DFT results

| Formula | System | Method | Result |
|---|---|---|---|
| gaseous VO(OMe)3 | name: trimethoxooxovanadium | ωB97M-V//ωB97X-D3(BJ) | V 3d contribution to the orbital occupied by the extra electron at the optimized anion geometry 80 %; O 2p contribution to the orbital occupied by the extra electron at the optimized anion geometry 12 %; contribution from outside the free atoms' occupied shells to the extra electron's orbital in the optimised anion 5 %; excess-electron orbital RMS radius (optimised anion) 1.1 Å |
| gaseous VO(OH)2 | name: dihydroxooxovanadium | ωB97M-V//ωB97X-D3(BJ) | V 3d contribution to the orbital occupied by the extra electron at the optimized anion geometry 83 %; O 2p contribution to the orbital occupied by the extra electron at the optimized anion geometry 13 %; contribution from outside the free atoms' occupied shells to the extra electron's orbital in the optimised anion 4 %; excess-electron orbital RMS radius (optimised anion) 1.1 Å |
| gaseous VF3 | name: vanadium trifluoride | ωB97M-V//ωB97X-D3(BJ) | V 3d contribution to the orbital occupied by the extra electron at the optimized anion geometry 72 %; V 4s contribution to the orbital occupied by the extra electron at the optimized anion geometry 26 %; excess-electron orbital RMS radius (optimised anion) 1.4 Å |
| gaseous VF4 | name: vanadium tetrafluoride | ωB97M-V//ωB97X-D3(BJ) | V 3d contribution to the orbital occupied by the extra electron at the optimized anion geometry 74 %; F 2p contribution to the orbital occupied by the extra electron at the optimized anion geometry 20 %; contribution from outside the free atoms' occupied shells to the extra electron's orbital in the optimised anion 6 %; excess-electron orbital RMS radius (optimised anion) 1.1 Å |